Simulation summary

C24H18NPS in No. 2 (at 1 GPa) was studied in HSE06+D3(BJ), where its calculated band gap E_g equals 3.59 eV.